Simulation summary

gas-phase ion-pair formation e⁻ + GaH3(PMe3) → GaH3⁻ + PMe3⁺ + e⁻ by PBE0-D3(BJ)//ωB97X-D3(BJ) (remark: not checked against measurements) → minimum energy thermochemically required for the reaction at 0 K 8.32 eV
TaF<sub>3</sub> on the Si-terminated (10-12) surface of TaSi<sub>2</sub> by detailed balance with unit sticking on RPBE//rev-vdW-DF2 (remark: the same calculation in rev-vdW-DF2 missed its lab check on binding energies; some starts fell apart, so it may be short-lived) → log10 of the desorption rate constant in s⁻¹ at 200 °C -5.5, log10 of the desorption rate constant in s⁻¹ at 300 °C -1.6, log10 of the desorption rate constant in s⁻¹ at 400 °C 1.1
O vacancy in amorphous In–Ga–Zn–O with a cation ratio In:Ga:Zn of 1:1:4, mean over sites by r²SCAN + transition-state theory (remark: a learned potential made the glass; not checked against measurements) → log10 vacancy hopping rate [s⁻¹], lowest-E<sub>a</sub> jump, charge +2, 100 °C 5.3, log10 vacancy hopping rate [s⁻¹], lowest-E<sub>a</sub> jump, charge +2, 250 °C 7.5, log10 vacancy hopping rate [s⁻¹], lowest-E<sub>a</sub> jump, charge +2, 400 °C 8.8
wurtzite GaN co-doped with Sr (25% of cation sites) and Hf (25% of cation sites), stress-free, one quasi-random Ga24Sr12Hf12N48 cell by hybrid DFT (HSE06) (remark: not checked against measurements) → a-axis lattice constant 3.499 Å, unit-cell edge c 5.423 Å
Si(100)-(2×1), with one OH and one H on each dimer, and every OH on the same side of the row, N atom (in a molecule with no bond to the surface; bonded to 2 C and Si; accepting an H bond from O) of intact adsorbed SiMe3(NMe2), coverage 0.85 per nm² by PBEsol ΔSCF on r²SCAN+rVV10 geometries (remark: not checked against measurements) → ΔBE(N 1s) vs. N bonded to 2 C and 1 Si in Me3SiNMe2(g) -0.17 eV
interstitial H at the (112)[1-10] symmetric tilt grain boundary in θ-CuAl2, one solute atom per 0.83 nm² by DFT (PBEsol) (remark: not checked against measurements; the fracture surfaces are metastable) → ΔW<sub>sep</sub> per solute atom (Rice-Wang), solute at the most stable site of either fracture surface, negative for embrittlement -0.63 eV
the gas-phase dissociative electron attachment e⁻ + Te(OH)(OMe) → Te(OH)⁻ + OCH3 by CCSD(T)//ωB97X-D3(BJ) (remark: not checked against measurements) → minimum energy thermochemically required for the reaction at 0 K 0.63 eV
Ca<sub>2</sub>Pd<sub>2</sub>Ag (space group #71), r2SCAN structure, axes a < b < c by HSE06 + Boltzmann transport with a constant mean free path (remark: the same calculation in r2SCAN missed its lab check) → normal Hall coefficient at 295 K (low field along a, negative for n-type conduction) -2.68 ×10⁻¹⁰ m³/C, ordinary low-field Hall coefficient R<sub>H</sub> for B ∥ b at 295 K (negative for electrons) -4.34 ×10⁻¹⁰ m³/C, low-field ordinary Hall coefficient R<sub>H</sub> at 295 K for B ∥ c -2.10 ×10⁻¹⁰ m³/C, orientationally averaged weak-field ordinary Hall coefficient at 295 K -3.04 ×10⁻¹⁰ m³/C